Calculated properties

According to r2SCAN meta-GGA, an unsupported 2.99-nm-thick nanosheet with (111) faces, made of Al (space group No. 225) (13-layer slab) (remark: not checked against measurements) has an excess energy over the bulk crystal (0 K) of 0.061 eV/atom and an excess energy per nominal surface area (0 K) of 0.92 J/m².